First-principles data

* Rb4Li2BiSb in Amm2: DFT (PBEsol) speed of sound (shear waves, polycrystal) 1.376 km s⁻¹, Θ_D (elastic) 134.4 K
* Pb3SnIr2 in Pn-3m, cubic: hybrid DFT (HSE06) speed of sound (shear waves, polycrystal) 1.478 km s⁻¹, Θ_D (elastic) 173.7 K